Calculations on Cmcm BaCu4S3(010) on P-6m2 InSe(0001) with r2SCAN+rVV10 with HSE06 band edges yield a valence band offset Ev(BaCu₄S₃) − Ev(InSe) of 0.89 eV and a conduction band offset Ec(BaCu₄S₃) − Ec(InSe) of 0.65 eV.
With HSE06, we obtain for orthorhombic SrSnO₃(010)/cubic SrTiO₃(100) (remark: this method missed its lab check) a valence band offset Ev(SrSnO₃) − Ev(SrTiO₃) of -0.43 eV and a conduction band offset Ec(SrSnO₃) − Ec(SrTiO₃) of -0.17 eV.